Simulation summary

1. 4H-silicon carbide (P6$_3$mc, No. 186), Zn$_\text{Si}$, 4H polytype, charge 0, spin 1, on the hexagonal site of Si, about Cs symmetry, nucleus: C with 4 Si at 1.89 to 1.90 Å, 5.43 Å from the atom with the most spin, mean of 2 alike: r²SCAN on HSE06 geometries integrated spin magnetization in the atom's Voronoi volume 0.075 electrons
2. monoclinic HfO2 (P21/c), La on Hf's site next to a vacancy of O, charge 0, spin 1/2, on the O site with 3 Hf at a mean 2.08 Å, about C1 symmetry, nucleus: Hf with 7 O at 2.03 to 2.26 Å, 3.52 Å from the atom with the most spin: DD-PBE0 on HSE06 geometries integrated spin magnetization in the atom's Voronoi volume 0.005 electrons
3. diamond cubic silicon, Mn$_\text{i}$–B$_\text{Si}$ center, charge 0, spin 2, about Cs symmetry, nucleus: Si with 4 Si at 2.35 to 2.46 Å and 1 Mn at 2.46 Å, 2.46 Å from the atom with the most spin, mean of 2 alike: r²SCAN on HSE06 geometries integrated spin magnetization in the atom's Voronoi volume 0.081 electrons
4. β-silicon nitride, Pt$_\text{Si}$, charge -1, spin 1/2, about C1 symmetry, nucleus: Si with 4 N at 1.66 to 1.74 Å, 3.11 Å from the atom with the most spin: PBEsol on HSE06 geometries integrated spin magnetization in the atom's Voronoi volume 0.006 electrons
5. alpha-quartz silica (P3$_2$21, No. 154), V$_\text{O}$–P$_\text{Si}$ center, charge 0, spin 1/2, about C1 symmetry, nucleus: Si with 3 O at 1.64 Å, with the most spin: HSE06 integrated spin magnetization in the atom's Voronoi volume 0.417 electrons, site-projected net spin of s character (PAW sphere) 0.104 electrons, integrated p spin density inside the atomic PAW sphere 0.114 electrons, integrated d spin density inside the atomic PAW sphere 0.011 electrons
6. hafnon (hafnium silicate), Si$_\text{Hf}$, charge +2, spin 1, about C1 symmetry, nucleus: Si with 4 O at 1.60 to 1.72 Å, 1.72 Å from the atom with the most spin: HSE06 (remark: a lower, rearranged state exists) integrated spin magnetization in the atom's Voronoi volume -0.008 electrons, site-projected net spin of s character (PAW sphere) -0.004 electrons, integrated p spin density inside the atomic PAW sphere -0.009 electrons
7. zinc-blende Si$_{0.5}$Ge$_{0.5}$, H$_\text{i}$–B$_\text{Ge}$ center, an ordered alloy, charge -1, spin 1/2, about C3v symmetry, nucleus: Ge with 4 Si at 2.40 to 2.41 Å, 5.87 Å from the atom with the most spin, mean of 3 alike: DD-PBE0 on HSE06 geometries (remark: this charge is never the stable one; probably depends on the cell's size) integrated spin magnetization in the atom's Voronoi volume 0.015 electrons
8. rutile tin dioxide, Ti$_\text{Sn}$, charge +1, spin 1/2, about C2v symmetry, nucleus: Sn with 6 O at 2.06 to 2.09 Å, 3.73 Å from the atom with the most spin, mean of 2 alike: r²SCAN on HSE06 geometries integrated spin magnetization in the atom's Voronoi volume -0.001 electrons